Relaxed structures from a DFT study of the reaction O-Si(OEt)3* + N2H4 → O-Si(OEt)2(NHNH2)* + EtOH (co-reactant's ligand exchange; following O-H* + Si(OEt)4 → O-Si(OEt)3* + EtOH; the grafted Si is bonded to one O of the surface) on α-cristobalite SiO2(101) with 4.9 single silanols per nm²

They can include metastable forms, forms that only their symmetry keeps from distorting, and reference structures, such as a clean host or a free molecule. Many lattices were held, and may come from another functional. Learned potentials proposed many of the starting structures, and made any amorphous part.

A slab (6 C, 34 H, 2 N, 67 O and 33 Si atoms), relaxed in r2SCAN+rVV10 with the first 40 atoms held:
142
Lattice="12.8567 0 0 -2.0524 12.6918 0 0 0 25" pbc="T T F"
H 7.08 2.814 6
H 3.353 5.987 6
H -0.375 9.16 6
H 8.755 12.333 6
H 1.73 0.184 6.474
H 10.859 3.357 6.474
H 7.132 6.53 6.474
H 3.405 9.703 6.474
O 5.86 1.102 7.332
O 2.133 4.275 7.332
O 11.262 7.448 7.332
O 7.535 10.621 7.332
Si 6.589 2.542 7.355
Si 2.862 5.715 7.355
Si -0.866 8.888 7.355
Si 8.264 12.061 7.355
Si 2.254 0.294 7.843
O 9.266 0.518 7.774
Si 11.383 3.467 7.843
O 5.539 3.691 7.774
Si 7.656 6.64 7.843
O 1.812 6.864 7.774
Si 3.929 9.813 7.843
O 10.942 10.037 7.774
O 0 2.816 7.898
O 9.129 5.989 7.898
O 5.402 9.162 7.898
O 1.675 12.335 7.898
Si 5.232 0.017 8.345
O 2.383 1.84 8.29
Si 1.505 3.19 8.345
O 11.512 5.013 8.29
Si 10.634 6.363 8.345
O 7.785 8.186 8.29
Si 6.907 9.536 8.345
O 4.058 11.358 8.29
O 7.806 2.577 8.414
O 4.078 5.75 8.414
O 0.351 8.923 8.414
O 9.48 12.096 8.414
Si 9.102 1.721 8.843
Si 5.38 4.891 8.848
O 10.41 2.671 8.867
O 6.68 5.85 8.866
Si 1.651 8.064 8.857
O 2.953 9.02 8.868
Si 10.774 11.241 8.853
O -0.769 12.184 8.869
O 5.259 0.622 9.848
O 1.575 3.813 9.828
O 10.69 7.005 9.823
O 6.923 10.174 9.83
O 8.855 1.149 10.328
O 5.206 4.285 10.334
O 1.462 7.488 10.359
O 10.511 10.708 10.357
O 0.178 2.078 11.212
O 9.264 5.284 11.19
O 5.487 8.491 11.228
Si 4.639 0.352 11.315
Si 0.932 3.51 11.272
Si 10.038 6.704 11.26
Si 6.28 9.905 11.284
O 1.79 11.627 11.263
O -0.122 4.696 11.588
O 9.004 7.887 11.622
O 3.626 1.55 11.699
O 5.279 11.099 11.686
Si 9.42 1.326 11.83
O 10.885 0.662 11.926
Si 5.712 4.497 11.857
Si 1.938 7.647 11.9
Si 11.031 10.857 11.881
O -0.354 10.2 11.966
O 7.19 3.888 12.095
O 3.424 7.063 12.13
O 9.581 2.884 12.24
O 5.826 6.068 12.206
Si 12.388 1.103 12.34
Si 8.737 4.255 12.334
O 1.999 9.203 12.341
Si 1.165 10.586 12.329
O 2.084 3.55 12.404
O 11.196 6.694 12.392
Si 4.979 7.433 12.35
O 7.457 9.872 12.395
O -1.703 12.391 12.386
O 5.789 0.333 12.453
Si -0.35 5.805 12.742
O 8.402 0.579 12.828
Si 3.414 2.717 12.809
O 4.682 3.727 12.826
O 0.915 6.814 12.844
Si 8.773 9.015 12.758
Si 5.106 12.237 12.836
O 10.036 10.021 12.853
O 12.441 1.952 13.714
O 8.957 4.962 13.794
O 5.19 8.063 13.833
O 1.238 11.28 13.783
H -0.473 4.082 14.125
H 9.87 4.936 14.117
O -0.678 5.033 14.141
H 6.101 8.244 14.104
H 8.674 7.344 14.234
O 8.471 8.288 14.189
O 3.153 2.128 14.29
O 5.068 11.646 14.332
H 3.664 1.377 14.645
H 12.34 1.493 14.614
H 4.385 11.021 14.638
H 3.147 8.253 15.048
H -0.617 9.168 15.011
H -1.163 10.859 14.962
H 1.545 1.294 15.346
Si 1.654 11.15 15.334
H 6.333 1.456 15.53
O 2.998 10.249 15.541
C -0.791 10.067 15.618
O 2.064 12.67 15.77
N 1.132 0.551 15.905
C 3.013 8.861 15.944
N 12.597 0.838 16.082
O 0.457 10.49 16.199
H 5.06 2.413 16.317
H 10.122 9.47 16.286
H 10.057 12.657 16.255
H 2.051 8.619 16.405
C 5.765 1.59 16.453
H 5.098 8.948 16.453
C 11.077 9.78 16.719
C 5.049 0.313 16.817
H 1.624 0.499 16.792
H 12.414 1.465 16.863
C 4.152 8.648 16.909
H 3.706 12.181 16.939
H 6.463 1.862 17.249
H 4.222 7.591 17.176
H 10.919 10.673 17.332
H -1.418 8.983 17.374
H 4.484 0.425 17.751
H 4.004 9.23 17.823

A slab (6 C, 34 H, 2 N, 67 O and 33 Si atoms), relaxed in r2SCAN+rVV10 with the first 40 atoms held:
142
Lattice="12.8567 0 0 -2.0524 12.6918 0 0 0 25" pbc="T T F"
H 7.08 2.814 6
H 3.353 5.987 6
H -0.375 9.16 6
H 8.755 12.333 6
H 1.73 0.184 6.474
H 10.859 3.357 6.474
H 7.132 6.53 6.474
H 3.405 9.703 6.474
O 5.86 1.102 7.332
O 2.133 4.275 7.332
O 11.262 7.448 7.332
O 7.535 10.621 7.332
Si 6.589 2.542 7.355
Si 2.862 5.715 7.355
Si -0.866 8.888 7.355
Si 8.264 12.061 7.355
Si 2.254 0.294 7.843
O 9.266 0.518 7.774
Si 11.383 3.467 7.843
O 5.539 3.691 7.774
Si 7.656 6.64 7.843
O 1.812 6.864 7.774
Si 3.929 9.813 7.843
O 10.942 10.037 7.774
O 0 2.816 7.898
O 9.129 5.989 7.898
O 5.402 9.162 7.898
O 1.675 12.335 7.898
Si 5.232 0.017 8.345
O 2.383 1.84 8.29
Si 1.505 3.19 8.345
O 11.512 5.013 8.29
Si 10.634 6.363 8.345
O 7.785 8.186 8.29
Si 6.907 9.536 8.345
O 4.058 11.358 8.29
O 7.806 2.577 8.414
O 4.078 5.75 8.414
O 0.351 8.923 8.414
O 9.48 12.096 8.414
Si 5.381 4.895 8.849
Si 10.777 11.24 8.848
Si 9.103 1.717 8.852
O 10.409 2.671 8.868
O 6.683 5.851 8.866
Si 1.649 8.065 8.851
O 2.954 9.018 8.869
O -0.772 12.191 8.869
O 5.266 0.654 9.825
O 1.555 3.795 9.841
O 10.657 6.997 9.832
O 6.936 10.18 9.823
O 8.884 1.128 10.34
O 1.435 7.484 10.344
O 10.552 10.674 10.344
O 5.203 4.334 10.352
Si 4.646 0.396 11.288
O 0.124 2.128 11.291
Si 0.92 3.534 11.298
O 9.307 5.297 11.297
Si 10.047 6.736 11.302
O 5.526 8.507 11.265
Si 6.32 9.921 11.287
O 1.846 11.651 11.276
O 3.612 1.587 11.637
O -0.104 4.74 11.624
O 9.013 7.917 11.677
O 5.294 11.106 11.668
Si 9.436 1.296 11.853
Si 5.73 4.525 11.872
Si 1.979 7.649 11.859
Si -1.743 10.839 11.85
O 10.905 0.64 11.983
O 3.456 7.023 12.003
O -0.265 10.201 11.951
O 7.197 3.885 12.066
O 9.578 2.856 12.25
O 5.843 6.081 12.296
O 2.101 9.205 12.285
Si 1.257 10.583 12.342
O -1.615 12.386 12.307
O 5.829 0.448 12.386
Si 12.419 1.058 12.371
O 2.077 3.553 12.431
Si 8.739 4.232 12.385
O 11.245 6.769 12.393
Si 4.978 7.441 12.359
O 7.507 9.928 12.381
Si 3.428 2.731 12.773
O 4.69 3.738 12.823
Si -0.316 5.874 12.758
O 0.971 6.852 12.847
Si 8.822 9.08 12.795
O 10.121 10.044 12.849
Si 5.071 12.252 12.793
O 8.424 0.525 12.854
O 12.553 1.729 13.843
O 1.399 11.228 13.801
O 8.862 4.838 13.885
O 5.17 8.049 13.857
H 4.916 8.966 14.022
H -0.514 9.034 14.123
O 3.248 2.052 14.236
H 9.751 5.044 14.201
O -0.643 5.156 14.186
O 4.787 11.536 14.221
H -0.367 4.234 14.268
O 8.648 8.478 14.289
H 3.903 1.353 14.506
H 7.838 7.983 14.453
H -0.113 1.092 14.578
H 3.967 11.833 14.661
H 2.211 0.911 15.159
H 0.764 8.566 15.246
C -0.223 9.043 15.179
O 4.43 0.036 15.405
Si 1.219 11.373 15.421
H 5.686 2.394 15.543
H 11.543 7.252 15.639
O -0.154 10.398 15.634
H -1.568 11.623 15.639
H 6.895 1.103 15.68
N 1.999 0.155 15.835
N -1.494 12.633 15.812
H 10.624 8.74 15.883
C -1.246 8.285 15.992
C 6.075 1.609 16.196
O 2.235 10.589 16.458
C 4.994 0.621 16.582
H 0.201 0.102 16.75
H 2.278 0.534 16.74
H 2.46 8.585 16.84
H 6.482 2.085 17.092
H -0.975 8.269 17.052
H 4.212 1.148 17.158
H 3.34 12.519 17.222
C 2.041 9.478 17.321
H 0.973 9.304 17.485
H 3.808 9.93 18.47
C 2.744 9.744 18.634
H 2.314 10.617 19.133
H 2.642 8.884 19.302

A slab (6 C, 34 H, 2 N, 67 O and 33 Si atoms), relaxed in r2SCAN+rVV10 with the first 40 atoms held:
142
Lattice="12.8567 0 0 -2.0524 12.6918 0 0 0 25" pbc="T T F"
H 7.08 2.814 6
H 3.353 5.987 6
H -0.375 9.16 6
H 8.755 12.333 6
H 1.73 0.184 6.474
H 10.859 3.357 6.474
H 7.132 6.53 6.474
H 3.405 9.703 6.474
O 5.86 1.102 7.332
O 2.133 4.275 7.332
O 11.262 7.448 7.332
O 7.535 10.621 7.332
Si 6.589 2.542 7.355
Si 2.862 5.715 7.355
Si -0.866 8.888 7.355
Si 8.264 12.061 7.355
Si 2.254 0.294 7.843
O 9.266 0.518 7.774
Si 11.383 3.467 7.843
O 5.539 3.691 7.774
Si 7.656 6.64 7.843
O 1.812 6.864 7.774
Si 3.929 9.813 7.843
O 10.942 10.037 7.774
O 0 2.816 7.898
O 9.129 5.989 7.898
O 5.402 9.162 7.898
O 1.675 12.335 7.898
Si 5.232 0.017 8.345
O 2.383 1.84 8.29
Si 1.505 3.19 8.345
O 11.512 5.013 8.29
Si 10.634 6.363 8.345
O 7.785 8.186 8.29
Si 6.907 9.536 8.345
O 4.058 11.358 8.29
O 7.806 2.577 8.414
O 4.078 5.75 8.414
O 0.351 8.923 8.414
O 9.48 12.096 8.414
Si 9.104 1.718 8.849
Si 10.779 11.243 8.849
O 10.409 2.672 8.867
Si 5.38 4.894 8.851
O 6.682 5.849 8.866
Si 1.648 8.064 8.852
O 2.953 9.019 8.869
O -0.769 12.189 8.869
O 5.251 0.628 9.837
O 1.574 3.815 9.829
O 10.658 6.996 9.832
O 6.932 10.174 9.827
O 8.887 1.128 10.335
O 1.427 7.482 10.344
O 5.198 4.33 10.354
O 10.56 10.703 10.356
O 0.17 2.084 11.212
O 5.505 8.493 11.246
Si 4.666 0.382 11.317
Si 0.93 3.512 11.272
O 9.28 5.291 11.269
Si 10.039 6.719 11.295
Si 6.305 9.903 11.286
O 1.872 11.632 11.365
O -0.125 4.688 11.604
O 3.613 1.562 11.658
O 9.02 7.908 11.68
O 5.286 11.09 11.678
Si 9.446 1.3 11.844
Si 5.72 4.521 11.875
Si 1.961 7.617 11.866
Si -1.756 10.854 11.872
O 10.924 0.663 11.968
O 3.444 7.005 12.002
O -0.282 10.205 11.987
O 7.185 3.879 12.074
O 9.573 2.86 12.245
O 5.833 6.077 12.298
O 2.065 9.167 12.323
O 5.866 0.459 12.392
Si 12.435 1.091 12.351
O 2.079 3.533 12.41
Si 8.73 4.232 12.374
O 11.234 6.716 12.39
Si 4.964 7.436 12.353
O 7.484 9.893 12.388
Si 1.243 10.553 12.388
O -1.627 12.393 12.373
Si -0.33 5.812 12.748
O 8.455 0.51 12.842
Si 3.429 2.72 12.78
O 4.684 3.732 12.833
O 0.957 6.792 12.834
Si 8.811 9.066 12.798
O 10.09 10.056 12.845
Si 5.096 12.24 12.806
O -0.289 1.875 13.764
O 5.164 8.052 13.844
O 8.87 4.856 13.866
O 1.345 11.155 13.887
H 4.895 8.963 14.022
H -1.073 8.515 14.148
H -0.429 4.134 14.202
H 9.766 5.033 14.181
O -0.649 5.077 14.167
O 4.831 11.524 14.228
O 3.345 2.064 14.265
O 8.667 8.46 14.293
H 2.683 1.361 14.452
H 7.863 7.959 14.469
H -0.078 1.319 14.575
H 6.445 2.951 14.72
H 4.253 12.052 14.83
H 4.788 1.117 14.977
H 7.755 1.797 15.021
H 0.432 8.43 15.082
C -0.622 8.735 15.119
H -1.933 11.991 15.112
O -0.711 10.163 15.318
Si 0.586 11.137 15.317
C 7.004 2.429 15.501
N 1.909 0.001 15.603
N 0.454 0.103 15.645
O 5.346 0.628 15.612
H 7.523 3.185 16.097
H 11.551 6.941 16.058
C 11.503 8.02 16.227
H 10.455 8.323 16.239
H 2.308 0.612 16.304
C 6.072 1.609 16.366
O 1.716 10.726 16.399
H -1.912 12.597 16.596
H 5.359 2.261 16.888
H 6.625 1.046 17.124
H -0.901 8.241 17.199
C 1.451 10.661 17.802
H 0.416 10.968 18.015
H 1.546 9.614 18.111
H 2.326 12.58 18.248
H 3.456 11.226 18.318
C 2.434 11.535 18.547
H 2.275 11.456 19.626

A slab (6 C, 34 H, 2 N, 67 O and 33 Si atoms), relaxed in r2SCAN+rVV10 with the first 40 atoms held:
142
Lattice="12.8567 0 0 -2.0524 12.6918 0 0 0 25" pbc="T T F"
H 7.08 2.814 6
H 3.353 5.987 6
H -0.375 9.16 6
H 8.755 12.333 6
H 1.73 0.184 6.474
H 10.859 3.357 6.474
H 7.132 6.53 6.474
H 3.405 9.703 6.474
O 5.86 1.102 7.332
O 2.133 4.275 7.332
O 11.262 7.448 7.332
O 7.535 10.621 7.332
Si 6.589 2.542 7.355
Si 2.862 5.715 7.355
Si -0.866 8.888 7.355
Si 8.264 12.061 7.355
Si 2.254 0.294 7.843
O 9.266 0.518 7.774
Si 11.383 3.467 7.843
O 5.539 3.691 7.774
Si 7.656 6.64 7.843
O 1.812 6.864 7.774
Si 3.929 9.813 7.843
O 10.942 10.037 7.774
O 0 2.816 7.898
O 9.129 5.989 7.898
O 5.402 9.162 7.898
O 1.675 12.335 7.898
Si 5.232 0.017 8.345
O 2.383 1.84 8.29
Si 1.505 3.19 8.345
O 11.512 5.013 8.29
Si 10.634 6.363 8.345
O 7.785 8.186 8.29
Si 6.907 9.536 8.345
O 4.058 11.358 8.29
O 7.806 2.577 8.414
O 4.078 5.75 8.414
O 0.351 8.923 8.414
O 9.48 12.096 8.414
Si 1.647 8.065 8.85
Si 10.778 11.24 8.842
Si 9.109 1.718 8.858
O 10.409 2.677 8.864
Si 5.378 4.894 8.859
O 6.683 5.847 8.865
O 2.954 9.016 8.868
O -0.773 12.19 8.868
O 5.229 0.624 9.848
O 1.526 3.852 9.809
O 10.658 7.01 9.823
O 6.976 10.159 9.826
O 1.405 7.492 10.34
O 10.546 10.651 10.326
O 8.952 1.147 10.364
O 5.191 4.352 10.372
O 0.137 2.142 11.233
O 9.25 5.307 11.233
O 5.475 8.516 11.225
Si 4.628 0.39 11.333
Si 0.885 3.58 11.257
Si 10.011 6.736 11.269
Si 6.29 9.916 11.259
O 1.767 11.674 11.338
O 5.293 11.145 11.549
O -0.167 4.756 11.606
O 8.97 7.92 11.631
O 3.633 1.606 11.713
Si 11.081 10.843 11.835
Si 9.44 1.342 11.9
Si 5.674 4.557 11.909
Si 1.93 7.659 11.86
O 3.406 7.03 11.993
O -0.322 10.165 11.998
O 7.15 3.942 12.125
O 10.925 0.751 12.155
O -1.613 12.401 12.228
O 9.517 2.905 12.302
O 2.067 3.641 12.347
O 5.786 6.119 12.326
Si 4.918 7.479 12.348
O 2.059 9.216 12.287
O 5.819 0.368 12.427
Si 12.486 1.103 12.376
Si 8.698 4.293 12.381
O 11.178 6.77 12.388
O 7.438 9.901 12.406
Si 1.193 10.579 12.38
O 8.424 0.512 12.848
Si 3.36 2.781 12.806
Si -0.375 5.884 12.751
O 0.911 6.864 12.837
Si 8.784 9.067 12.756
O 10.028 10.101 12.816
Si 5.092 12.196 12.776
O 4.646 3.765 12.869
O -0.111 1.757 13.842
O 8.895 5.009 13.835
O 5.069 8.153 13.819
H 4.855 9.093 13.913
O 1.277 11.168 13.868
H 0.806 1.75 14.167
O 2.916 2.204 14.244
H 9.802 5.019 14.176
O -0.735 5.179 14.174
O 8.646 8.418 14.244
O 4.896 11.386 14.151
H 8.44 7.476 14.288
H 7.908 11.911 14.333
H -0.345 4.315 14.356
H 3.492 1.575 14.743
H 5.709 11.141 14.742
H 6.483 1.685 14.796
H -1.7 11.606 14.753
H 2.842 9.288 14.85
H -0.535 9.432 15.174
H 8.934 10.956 15.172
N 8.084 11.508 15.25
H 7.173 9.681 15.266
Si 1.368 11.645 15.411
O 4.295 0.331 15.48
N 6.975 10.641 15.554
C 6.14 1.827 15.823
H 5.482 2.7 15.846
H 10.69 9.394 15.829
C -1.319 11.372 15.755
C 2.573 9.244 15.91
C -1.188 9.873 15.935
O -0.094 12.082 15.945
H 1.788 8.484 16.022
C 5.43 0.596 16.329
O 2.046 10.505 16.331
H 4.035 12.415 16.308
H 7.011 2.039 16.449
H 4.193 7.941 16.448
H 10.831 11.789 16.477
H 4.543 9.669 16.641
H 6.86 10.645 16.562
C 3.774 8.901 16.757
H -0.785 9.633 16.922
H 5.068 0.74 17.353
H 3.496 8.848 17.812

A slab (6 C, 34 H, 2 N, 67 O and 33 Si atoms), relaxed in r2SCAN+rVV10 with the first 40 atoms held:
142
Lattice="12.8567 0 0 -2.0524 12.6918 0 0 0 25" pbc="T T F"
H 7.08 2.814 6
H 3.353 5.987 6
H -0.375 9.16 6
H 8.755 12.333 6
H 1.73 0.184 6.474
H 10.859 3.357 6.474
H 7.132 6.53 6.474
H 3.405 9.703 6.474
O 5.86 1.102 7.332
O 2.133 4.275 7.332
O 11.262 7.448 7.332
O 7.535 10.621 7.332
Si 6.589 2.542 7.355
Si 2.862 5.715 7.355
Si -0.866 8.888 7.355
Si 8.264 12.061 7.355
Si 2.254 0.294 7.843
O 9.266 0.518 7.774
Si 11.383 3.467 7.843
O 5.539 3.691 7.774
Si 7.656 6.64 7.843
O 1.812 6.864 7.774
Si 3.929 9.813 7.843
O 10.942 10.037 7.774
O 0 2.816 7.898
O 9.129 5.989 7.898
O 5.402 9.162 7.898
O 1.675 12.335 7.898
Si 5.232 0.017 8.345
O 2.383 1.84 8.29
Si 1.505 3.19 8.345
O 11.512 5.013 8.29
Si 10.634 6.363 8.345
O 7.785 8.186 8.29
Si 6.907 9.536 8.345
O 4.058 11.358 8.29
O 7.806 2.577 8.414
O 4.078 5.75 8.414
O 0.351 8.923 8.414
O 9.48 12.096 8.414
Si 10.777 11.239 8.845
Si 9.11 1.722 8.852
O 10.409 2.68 8.864
Si 5.378 4.889 8.852
O 6.679 5.849 8.865
Si 1.651 8.065 8.855
O 2.954 9.02 8.866
O -0.773 12.189 8.869
O 5.225 0.638 9.84
O 1.523 3.859 9.807
O 10.67 7.019 9.818
O 6.925 10.167 9.83
O 5.199 4.281 10.338
O 10.534 10.657 10.332
O 8.963 1.155 10.358
O 1.457 7.494 10.356
O 0.137 2.164 11.245
O 9.198 5.359 11.209
Si 4.612 0.431 11.322
Si 0.879 3.606 11.256
Si 9.994 6.767 11.252
O 5.443 8.57 11.295
Si 6.251 9.973 11.281
O 1.76 11.71 11.345
O -0.175 4.787 11.594
O 8.973 7.973 11.591
O 5.286 11.215 11.603
O 3.606 1.647 11.676
Si 11.071 10.853 11.842
Si 9.452 1.393 11.885
Si 5.687 4.53 11.864
Si 1.934 7.692 11.893
O -0.329 10.188 11.998
O 7.159 3.92 12.128
O 3.404 7.071 12.127
O 10.922 0.78 12.168
O 9.565 2.963 12.247
O 5.816 6.111 12.157
O -1.632 12.411 12.234
O 2.045 9.253 12.293
O 5.801 0.455 12.415
Si 12.486 1.123 12.386
O 2.057 3.682 12.351
Si 8.7 4.321 12.358
O 11.143 6.782 12.392
Si 4.949 7.457 12.37
O 7.434 9.969 12.398
Si 1.183 10.615 12.386
Si -0.394 5.909 12.742
Si 8.754 9.101 12.725
O 8.412 0.619 12.844
Si 3.353 2.809 12.788
O 0.88 6.902 12.838
O 10.028 10.094 12.834
Si 5.076 12.305 12.8
O 4.645 3.79 12.851
O 8.925 5.031 13.813
O -0.101 1.768 13.853
O 5.155 8.006 13.885
O 1.237 11.218 13.867
H 0.822 1.778 14.162
O 2.921 2.213 14.222
H 9.829 4.971 14.158
O -0.756 5.195 14.162
H 6.072 8.124 14.164
O 8.44 8.389 14.168
O 4.871 11.619 14.23
H 8.732 7.473 14.274
H 7.808 12.15 14.303
H -0.336 4.35 14.36
H 3.505 1.576 14.706
H 5.665 11.286 14.765
H -1.602 11.677 14.779
H 6.511 1.756 14.863
H 3.4 9.687 14.86
H 8.957 11.291 15.086
H -0.542 9.456 15.23
N 8.069 11.771 15.209
H 7.311 9.878 15.339
O 4.334 0.355 15.435
Si 1.416 11.66 15.415
H 2.185 8.577 15.531
N 7.044 10.83 15.59
H 5.411 2.783 15.802
C 2.878 9.393 15.774
H 10.656 9.486 15.826
C -1.266 11.422 15.793
C 6.093 1.93 15.857
C -1.205 9.919 15.968
O -0.021 12.075 16.033
O 2.113 10.498 16.287
C 5.385 0.695 16.36
H 4.019 12.539 16.427
H 6.912 2.189 16.532
H 4.428 8.092 16.472
H 10.876 11.865 16.494
H 6.965 10.866 16.601
C 3.866 8.957 16.828
H -0.848 9.656 16.967
H 4.566 9.769 17.047
H 4.939 0.87 17.346
H 3.351 8.69 17.754

A slab (6 C, 34 H, 2 N, 67 O and 33 Si atoms), relaxed in r2SCAN+rVV10 with the first 40 atoms held:
142
Lattice="12.8567 0 0 -2.0524 12.6918 0 0 0 25" pbc="T T F"
H 7.08 2.814 6
H 3.353 5.987 6
H -0.375 9.16 6
H 8.755 12.333 6
H 1.73 0.184 6.474
H 10.859 3.357 6.474
H 7.132 6.53 6.474
H 3.405 9.703 6.474
O 5.86 1.102 7.332
O 2.133 4.275 7.332
O 11.262 7.448 7.332
O 7.535 10.621 7.332
Si 6.589 2.542 7.355
Si 2.862 5.715 7.355
Si -0.866 8.888 7.355
Si 8.264 12.061 7.355
Si 2.254 0.294 7.843
O 9.266 0.518 7.774
Si 11.383 3.467 7.843
O 5.539 3.691 7.774
Si 7.656 6.64 7.843
O 1.812 6.864 7.774
Si 3.929 9.813 7.843
O 10.942 10.037 7.774
O 0 2.816 7.898
O 9.129 5.989 7.898
O 5.402 9.162 7.898
O 1.675 12.335 7.898
Si 5.232 0.017 8.345
O 2.383 1.84 8.29
Si 1.505 3.19 8.345
O 11.512 5.013 8.29
Si 10.634 6.363 8.345
O 7.785 8.186 8.29
Si 6.907 9.536 8.345
O 4.058 11.358 8.29
O 7.806 2.577 8.414
O 4.078 5.75 8.414
O 0.351 8.923 8.414
O 9.48 12.096 8.414
Si 9.104 1.721 8.847
Si 5.38 4.892 8.847
O 10.41 2.672 8.866
O 6.68 5.851 8.865
Si 1.65 8.065 8.856
O 2.954 9.019 8.868
Si 10.774 11.241 8.852
O -0.769 12.183 8.869
O 5.256 0.627 9.847
O 1.56 3.809 9.83
O 10.695 7.006 9.822
O 6.93 10.167 9.831
O 8.874 1.156 10.338
O 5.205 4.293 10.335
O 1.452 7.495 10.359
O 10.509 10.701 10.352
O 0.172 2.079 11.247
O 9.267 5.284 11.184
O 5.473 8.502 11.237
Si 4.636 0.361 11.315
Si 0.922 3.512 11.278
Si 10.037 6.706 11.256
Si 6.281 9.906 11.283
O 1.784 11.637 11.258
O -0.131 4.702 11.593
O 8.997 7.888 11.608
O 3.63 1.564 11.706
O 5.288 11.114 11.663
Si 9.429 1.335 11.846
Si 5.714 4.514 11.855
Si 1.931 7.653 11.898
Si 11.032 10.845 11.873
O 10.895 0.681 11.964
O -0.352 10.185 11.956
O 7.189 3.901 12.089
O 3.413 7.058 12.117
O 5.825 6.085 12.208
O 9.58 2.895 12.259
Si 8.735 4.265 12.334
O 2.004 9.211 12.343
Si 1.162 10.589 12.319
O 5.788 0.33 12.449
Si 12.405 1.09 12.384
O 2.085 3.573 12.398
O 11.188 6.698 12.396
Si 4.962 7.441 12.354
O 7.452 9.865 12.399
O -1.684 12.376 12.38
Si -0.356 5.812 12.746
O 8.397 0.588 12.831
Si 3.414 2.741 12.807
O 4.683 3.747 12.826
O 0.906 6.825 12.846
Si 8.771 9.007 12.755
O 10.036 10.013 12.845
Si 5.11 12.238 12.823
O 12.468 1.86 13.798
O 8.943 4.991 13.788
O 5.136 8.07 13.843
O 1.21 11.289 13.773
H -0.482 4.091 14.14
O -0.678 5.043 14.15
H 9.849 4.955 14.13
H 6.036 8.279 14.124
H 8.648 7.314 14.201
O 8.487 8.267 14.18
O 3.148 2.169 14.29
O 5.076 11.619 14.309
H 0.155 1.494 14.591
H 4.389 11 14.61
H 3.689 1.434 14.651
H -0.163 8.807 14.692
H -1.182 11.089 14.933
H 6.527 1.579 15.145
H 2.897 8.321 15.059
H 11.01 8.719 15.212
Si 1.691 11.315 15.309
C -0.847 9.04 15.514
O 4.32 0.128 15.561
O 2.937 10.313 15.596
C -0.868 10.52 15.816
H 1.641 2.015 15.862
N 0.945 1.278 15.966
H 5.313 2.591 15.955
C 2.843 8.921 15.971
H 1.446 0.41 16.14
C 6.01 1.761 16.09
O 0.417 11.009 16.263
H -0.548 8.464 16.393
H 4.937 8.802 16.427
H 1.875 8.752 16.452
C 5.3 0.513 16.553
H -1.568 10.745 16.624
H 12.103 2.016 16.687
H 3.954 12.38 16.684
H 6.754 2.055 16.834
C 3.979 8.589 16.904
N 0.032 1.488 17.055
H 3.953 7.526 17.156
H 4.773 0.681 17.5
H 0.467 2.057 17.776
H 3.907 9.17 17.827
